Calculated properties

YScInN3 in Imm2 / rSCAN (remark: doubtful: it includes the strain energy of another functional's geometry) / energy per atom referenced to the C2/m-ordered phase with 71% unlike pairs -13.95 meV atom⁻¹